Computed values

Task: estimate the r2SCAN + SOC result for PdSnS4 in P2/m.
Answer: valence spin splitting 0.00 meV, valence spin splitting coefficient α 0.00 eV Å, conduction spin splitting 0.00 meV and conduction spin splitting coefficient α 0.00 eV Å

Q: What does r2SCAN + SOC give for Na6HfO5 in I4mm?
A: The valence spin splitting is 0.00 meV and the conduction spin splitting is 0.00 meV.

Task: estimate the r2SCAN + SOC result for BaTiGe2O7 in C2.
Answer: valence spin splitting 2 meV, valence spin splitting coefficient α 0.05 eV Å and conduction spin splitting 0.00 meV

Task: estimate the r2SCAN + SOC result for Ba2SiTe2S2 in P21/m.
Answer: valence spin splitting 0.00 meV, valence spin splitting coefficient α 0.00 eV Å, conduction spin splitting 0.00 meV and conduction spin splitting coefficient α 0.00 eV Å

Q: What does r2SCAN + SOC give for Li(NH3)Cl in Cmc21?
A: The valence spin splitting is 2 meV and the conduction spin splitting is 0.00 meV.

Q: What does r2SCAN + SOC give for As2Se3 in R-3m?
A: The valence spin splitting is 0.00 meV, the valence spin splitting coefficient α is 0.00 eV Å, the conduction spin splitting is 0.00 meV and the conduction spin splitting coefficient α is 0.00 eV Å.

Task: estimate the r2SCAN + SOC result for C16H12N2O5Pb in C2/c.
Answer: valence spin splitting 0.00 meV, valence spin splitting coefficient α 0.00 eV Å, conduction spin splitting 0.00 meV and conduction spin splitting coefficient α 0.00 eV Å

Q: What does r2SCAN + SOC give for C5H10ClNO in P212121?
A: The valence spin splitting is 4 meV and the conduction spin splitting is 0.00 meV.